* ordered Mg₀.₈Cd₀.₂S (R3m): MACE-MPA-0 (machine-learned potential) softest optical mode frequency at q = 0 (negative if unstable) 36.95 cm^-1
* Zr₂TaC₂N (I4/mmm): PET-MAD-S 1.6 (machine-learned potential) volume 12 A^3/atom
* Ti₂CrN₃(001) (Immm), 8.8 Å thick: DFT (PBEsol) ⟨dNN⟩ 2.015 Å, geometric slab thickness excluding atomic radii 7.310 Å, shortest interatomic distance 1.967 Å
* ordered Hf₀.₅Ti₀.₅N (P4/mmm), neutral titanium antisite on the hafnium site (TiHf), 32-atom supercell: DFT (PBE) avg. 1NN radial relaxation around the defect (+ outward, − inward) -0.022 Å, maximum host-atom displacement 0.050 Å
* cubic GeTe(100) (Fm3̄m), 17.9 Å thick: DFT (PBEsol) ⟨dNN⟩ 2.790 Å, geometric slab thickness excluding atomic radii 14.85 Å, shortest interatomic distance 2.750 Å
* L10 AuCu (P4/mmm), (110) surface, 12.3 Å film: DFT (PBE) γ_surf 1.1 J/m²
* HfSnSeS3, sheet: SCAN (remark: doubtful: it includes the strain energy of another functional's geometry) enthalpy of mixing from the two-dimensional end members HfSnSe₄ and HfSnS₄ of the same structure type 14.05 meV/atom
* CsTlClI (P4mm), Se substituting for Cl, 25% Se: DFT (PBE) net μ_spin per cell 1 μ_B, largest local magnetic moment (spin contribution) 0.199 μ_B
* Si3CGe2 (Imm2), under +1.6% of biaxial strain in the (001) plane (on the ordered crystal's own axes): DFT (PBE) electronic density of states near the Fermi level (within about 0.4 eV) 0.078 states/eV per atom
* CaMnCoP₂(100) (I4̄m2), 3.8 Å thick: rev-vdW-DF2 (remark: doubtful) theoretical band-gap energy 0.0 eV
* Ni(110) (Fm3̄m), 18.4 Å thick: RPBE electronic density of states near the Fermi level (within about 0.2 eV) 1.673 states/eV per atom, spin polarization near the Fermi level -81.59 %, largest local magnetic moment (spin contribution) 0.777 μ_B
* Pb2SnSeTe2 (P-3m1): r²SCAN+rVV10 E_f -0.5 eV per atom
* CoCdAs(100) (P4/nmm), 8.0 Å thick: DFT (PBE) electronic density of states near the Fermi level (within about 0.2 eV) 0.597 states/eV per atom, largest local magnetic moment (spin contribution) 0.000 μ_B
* CrWMoO9 (P2/m): DFT (PBEsol) average distance between W and its 6 nearest neighbours 1.895 Å, average distance between Cr and its 6 nearest neighbours 1.821 Å
* Al2O3, (100) film, about 12 Å thick, with Ga for the outermost Al: DFT (PBE) E_vac − E_CBM 3.6 eV
* SnIn(010) (C2/m), 8.4 Å thick: DFT (r2SCAN) electronic density of states near the Fermi level (within about 0.2 eV) 0.517 states/eV per atom
* Hf₂Ti₂VN₅ (Imm2): DFT (PBEsol) volume 10 A^3/atom
* SrAl2Si2 (P-3m1), Pb substituting for Al, 1 in 12: DFT (PBE) electronic density of states near the Fermi level (within about 0.4 eV) 0.163 states/eV per atom
* ilmenite CdSnO₃: DFT (r2SCAN) volume 13 A^3/atom
* VSnS4 (P2/m): DFT (LDA) net magnetic moment μ 0.1 Bohr magnetons per atom
* AlBN₂ (Cm): PET-MAD-S 1.6 (machine-learned potential) E_f -1.2 eV per atom
* hexagonal close-packed Zn: DFT (PBEsol) length of lattice vector a 2.607 Å, density 7.712 g/cm³, ⟨dNN⟩ 2.607 Å, average distance between Zn and its 12 nearest neighbours 2.716 Å; vs experimental value: a = 2.66, c = 4.93 Å, density = 7.14 g/cm³ (hexagonal close-packed)
* RuAl, (110) film, about 8 Å thick, with Ti for the outermost Al: DFT (PBE) electronic density of states near the Fermi level (within about 0.2 eV) 0.871 states/eV per atom
* Ge₂SiN₄ (P2₁/m), substitutional oxygen impurity at the nitrogen site (ON) (site 2 of 4), x_O = 12.5%: SCAN theoretical largest energy gap near the Fermi level 1.743 eV, theoretical HOMO-LUMO gap 0.000 eV